| crystal | space group | functional | excess of the least direct gap over the band gap by DD-r2SCANH [eV] |
|---|---|---|---|
| α-V₂O₅ | - | DD-r²SCANH | 0.35 |
| strontium cadmium oxide SrCdO₂ | P3m1, no. 156 | DD-r²SCANH with spin-orbit coupling | 0.00 |
| MgHfSb₂O₈ | Immm, no. 71 | DD-r²SCANH with spin-orbit coupling | 0.00 |
| cubic ZrV₂O₇ | Pa-3, no. 205 | DD-r²SCANH with spin-orbit coupling | 0.03 |
| mercury tin fluoride HgSnF₆ | R-3, no. 148 | DD-r²SCANH with spin-orbit coupling | 0.00 |
| ordered MgSe₀.₅S₀.₅ | R-3m, no. 166 | DD-r²SCANH with spin-orbit coupling | 0.91 |
| CaAs₂O₆ | P6₃/mcm, no. 193 | DD-r²SCANH with spin-orbit coupling | 0.21 |